Computed values

Formula, Space group, Functional, Remark, Result
W₂Fe₄MgBa₅Rb₂O₁₉, #186, r2SCANh, the magnetic order is undecided, maximum atomic magnetic moment μ_max 3.87 μ_B; Js 0.00 T; energy of the lowest non-ferromagnetic order relative to the ferromagnetic state -354 meV per magnetic atom
TiAu₂Si, #63, r²SCAN, -, maximum atomic magnetic moment μ_max 0.66 μ_B; Js 0.00 T; absolute DOS spin polarization at EF 0.00 %; energy of the lowest non-ferromagnetic order relative to the ferromagnetic state -17 meV per magnetic atom
VIn₂O₅, #33, r2SCAN+U, -, stabilization energy of the best altermagnetic state over the best non-altermagnetic state -0.8 meV per magnetic atom
Be₄SiP₄, #186, r²SCAN, -, density ρ 2.36 g cm⁻³; E_hull (compound itself excluded from the hull) 124 meV/atom; crystal binding energy relative to isolated atoms 3.97 eV/atom